cubic Cu3MnTc4O12 [Im-3] | r2SCAN+U+rVV10 | maximum on-site magnetic moment: 4.61 Bohr magnetons | net magnetization: 0.00 T | energy of the lowest non-ferromagnetic order relative to the ferromagnetic state: -4.5 meV per magnetic atom
monoclinic Co2ZrSe3 [C2/m] | r2SCAN+rVV10 (remark: the magnetic order is undecided) | maximum on-site magnetic moment: 2.04 Bohr magnetons | net magnetization: 0.25 T | absolute value of the spin polarization at E_F: 16 %
CuIn2GeO6 [P21/c] | r2SCAN+rVV10 | maximum on-site magnetic moment: 0.67 Bohr magnetons | net magnetization: 0.00 T | energy of the lowest non-ferromagnetic order relative to the ferromagnetic state: -7 meV per magnetic atom
orthorhombic Ti2WMo2Mn6In [Immm] | r2SCAN | maximum on-site magnetic moment: 3.10 Bohr magnetons | net magnetization: 0.73 T | absolute value of the spin polarization at E_F: 9 %
orthorhombic Mn3ZrS5 [Pmmm] | r2SCAN+rVV10 | maximum on-site magnetic moment: 4.16 Bohr magnetons | net magnetization: 0.00 T | absolute value of the spin polarization at E_F: 0.00 % | energy of the lowest non-ferromagnetic order relative to the ferromagnetic state: -60 meV per magnetic atom
Y4Fe3CoB4 [P-4m2] | r2SCAN (remark: the magnetic order is undecided) | maximum on-site magnetic moment: 1.79 Bohr magnetons | net magnetization: 0.27 T | absolute value of the spin polarization at E_F: 31 % | energy of the lowest non-ferromagnetic order relative to the ferromagnetic state: 1 meV per magnetic atom
Y3B2 [Pmmm] | r2SCAN | maximum on-site magnetic moment: 0.14 Bohr magnetons | net magnetization: 0.00 T | absolute value of the spin polarization at E_F: 1 % | energy of the lowest non-ferromagnetic order relative to the ferromagnetic state: 5 meV per magnetic atom
LaOs3O9 [P-3c1] | HSE06 | maximum on-site magnetic moment: 1.16 Bohr magnetons | net magnetization: 0.00 T